Task: estimate the r2SCAN on r2SCAN+rVV10 geometries result for the reaction Si-H + H2S → Si-SH + H2 of one molecule with one Si-H bond in Si$_{36}$N$_{22}$C$_{28}$H$_{54}$ model of a-SiCN:H at 39 at% H (for one reaction site picked to give a low-energy transition state, where H bonded to 1 Si is displaced from Si bonded to 1 H, 2 N and 1 C, breaking a 1.49 Å bond) (remark: not checked against measurements; the glass is a bond-switching model).
Answer: encounter complex energy relative to the infinitely separated molecule and glass -0.21 eV